{"compound": "glassy Mg₀.₄₅Hf₀.₃₁Zr₀.₂₄Ox", "method": "r²SCAN+rVV10", "remark": "a learned potential made the glass", "phonon heat capacity C_v(100 K) in the harmonic approximation [kJ/(kg K)]": 0.159, "phonon heat capacity C_v(150 K) in the harmonic approximation [kJ/(kg K)]": 0.253, "phonon heat capacity C_v(200 K) in the harmonic approximation [kJ/(kg K)]": 0.328, "phonon heat capacity C_v(250 K) in the harmonic approximation [kJ/(kg K)]": 0.384, "phonon heat capacity C_v(300 K) in the harmonic approximation [kJ/(kg K)]": 0.424, "phonon heat capacity C_v(400 K) in the harmonic approximation [kJ/(kg K)]": 0.475}
{"compound": "glassy Al₀.₈Mg₀.₁₄Ta₀.₀₆Ox", "method": "r²SCAN+rVV10", "remark": "a learned potential made the glass", "phonon heat capacity C_v(500 K) in the harmonic approximation [kJ/(kg K)]": 0.878, "phonon heat capacity C_v(600 K) in the harmonic approximation [kJ/(kg K)]": 0.923}